Within TASK on r2SCAN geometries, InP (F-43m) with C on 6.25% of the P sites (1.2×10²¹ cm⁻³) (periodic array of neutral dopants, at the undoped r2SCAN+rVV10 lattice, no spin-orbit coupling) (remark: not checked against measurements) is found to have a dopant scattering potential for holes (rms matrix element times cell volume, between states 0.76 Å⁻¹ apart and 0.25 eV from the band edge) of 18 eV Å³.
Within RPBE on rescaled rev-vdW-DF2 geometries, O_Ni in NiSi(111) (Ni/Si-terminated, site depth 0.3 Å) (b < a < c setting, O relaxes off-site) (remark: the same calculation in rev-vdW-DF2 missed its lab check on pure metals; reference state: a whole plane shifted sideways, so it may depend on the slab's size) is found to have a segregation energy (from the like site 4.0 Å deep, negative if this site is favored) of -1.94 eV.
Within HSE06, a Ga vacancy near the interface of Al2O3 on GaN(0001) (0.8 Å into the GaN from interface 1 (Ga-face (0001) GaN against Al2O3), site bonded to 3 N + 1 O) (remark: one site in one model; the defect moves or rebonds away from this site) is found to have a net spin moment (charge state +4) of 1 μB, a shortest distance across the vacancy, N-N (charge state +4) of 1.10 Å and a largest Hirshfeld spin of one atom, on N (charge state +4) of 0.74 μB.
The reaction MoO2(acac)2 → C10H13MoO6* + H* (by C-H scission; MoO2(acac)2 = bis(acetylacetonato)dioxomolybdenum) on clean W(110) (1.48 nm² periodic slab model) was studied in optB88-vdW//r2SCAN+rVV10 (remark: not checked against measurements; other bonds change too), where its reaction energy (from the separated reactants to the adsorbed products) equals -6.18 eV.
The reaction N-H* + Ge2H6 → N-GeH3* + GeH4 on NH2/NH-terminated amorphous Si3N4 (4.3 NH2/nm², 4.3 NH/nm²) (in-plane cell area 1.16 nm², pressure of the gas 10 Pa) was studied in transition-state theory on r2SCAN+rVV10 (remark: this method missed its lab check on sticking probabilities; its edge-sharing tetrahedra may be unusually reactive; one patch of a glass that a learned potential made; the slab has a lower form), where its Arrhenius activation energy of the reaction from the adsorbed state (250 °C) equals 1.47 eV, its log10 of the prefactor of the reaction from the adsorbed state in s⁻¹ (250 °C) equals 12.3, its log10 of the rate constant of the reaction from the adsorbed state in s⁻¹ (250 °C) equals -1.8, its log10 of the reverse rate constant in s⁻¹ (250 °C) equals -0.3 and its log10 of the reaction probability per collision (250 °C) equals -14.1.
P on Hf's site in monoclinic HfO2 in P21/c (charge +1, P relaxed off the site, no free-carrier scattering, averaged over directions) was studied in HSE06 (partly with r2SCAN force constants) + T-matrix and Boltzmann transport (remark: the same calculation in r2SCAN missed its lab check on dopants that give free carriers; the defect's scattering is probably a little low; the host's anharmonic force constants fit less well than usual), where its lattice thermal conductivity at 300 K (1e17 defects/cm³) equals 13.0 W/(m K), its lattice thermal conductivity at 300 K (1e18 defects/cm³) equals 13.0 W/(m K), its lattice thermal conductivity at 300 K (1e19 defects/cm³) equals 12.2 W/(m K), its lattice thermal conductivity at 300 K (1e20 defects/cm³) equals 8.70 W/(m K) and its lattice thermal conductivity at 300 K (1e21 defects/cm³) equals 3.92 W/(m K).
Within r2SCAN on r2SCAN+rVV10 geometries, a C atom (in C11H21O2; bonded to H and 2 C) of reacted 2,2,6,6-tetramethyl-3,5-heptanedione (enol) (turned into C11H21O2 (with H from the slab, on Si)) on 2×1-reconstructed Si(100) slab with both atoms of every dimer singly H-terminated (surface coverage 0.42 nm⁻²) (remark: other products may be lower) is found to have a Bader charge of C (ground state) of 0.19 e, a Bader charge of C (with the core hole, counting its charge) of -1.25 e and an adsorbate's gain of Bader electrons with the core hole (which overstates the charge transfer) of 0.11.
dissociative ionization of gaseous GaFI2 into GaFI + I⁺ + 2 e⁻ by electron impact was studied in ωB97M-V//ωB97X-D3(BJ) (remark: not checked against measurements), where its thermochemical threshold energy at 0 K equals 13.05 eV.
the C2H4 adsorbate on the N/Ti-terminated TiN(100) facet was studied in rev-vdW-DF2 (remark: this method missed its lab check on binding energies), where its harmonic free energy of adsorption at 10 Pa (200 °C) equals 0.67 eV, its harmonic free energy of adsorption at 10 Pa (300 °C) equals 0.89 eV and its harmonic free energy of adsorption at 10 Pa (400 °C) equals 1.10 eV.
a free-standing Hf0.5Zr0.5O2 slab (parent phase: monoclinic P21/c, orientation: (-101), cation layers: 8) (Hf and Zr planes interleaved one by one, 1×2 periodic cell, both faces bare) was studied in one-shot HSE06 on r2SCAN+rVV10 orbitals and geometries (remark: this method missed its lab check; the k-mesh can miss a band edge), where its ionisation energy (from the bulk band edge, mean of both faces) equals 7.43 eV.
RuO4 adsorbed on a full inhibitor layer of benzenethiol (bound by PhSH → C6H5* + S* + ½ H2; 1.9 per nm²), less one molecule per cell, on clean Ru(0001) (in-plane cell area 1.57 nm², pressure of the gas 10 Pa) was studied in transition-state theory on optB88-vdW//r2SCAN+rVV10 (remark: not checked against measurements; with estimated vibrations), where its log10 of the equilibrium fractional coverage by the intact molecule, ignoring reactions (250 °C) equals 0.0.
Mg/V co-doped zinc-blende AlN (33.3% Mg and 16.7% V, as fractions of cation sites) (zero external stress, random alloy modelled by one Al24Mg16V8N48 SQS) was studied in PBEsol (remark: not checked against measurements), where its energy relative to the wurtzite phase equals 41.0 meV per formula unit.
Within rev-vdW-DF2//r2SCAN+rVV10, RuO4 adsorbed on clean Cu(111) (0.88 nm² periodic slab model) (remark: this method missed its lab check on desorption) is found to have a molecular adsorption energy (negative if bound) of -2.58 eV.
gaseous GeH3(NMe2) (name: (dimethylamino)germane) was studied in ωB97M-V//ωB97X-D3(BJ) (remark: not checked against measurements), where its vertical ionization energy equals 8.34 eV and its adiabatic ionization energy equals 7.72 eV.
a pair of neutral He and Be atoms in vacuum (spin-polarized (unrestricted), lowest state found) was studied in scalar-relativistic r2SCAN, where its expectation value of S² (0.05 Å apart) equals 2.01, its expectation value of S² (0.07 Å apart) equals 2.01, its expectation value of S² (0.1 Å apart) equals 2.01, its expectation value of S² (0.125 Å apart) equals 2.01, its expectation value of S² (0.15 Å apart) equals 0.00 and its expectation value of S² (0.2 Å apart) equals 0.00.
Within RPBE, a substitutional Ni impurity at the Si site (Ni(Si)) in orthorhombic rhodium silicide in Pnma (remark: it's magnetic in only some functionals) is found to have a local magnetic moment of the Ni defect atom along the cell's of 0.65 μB.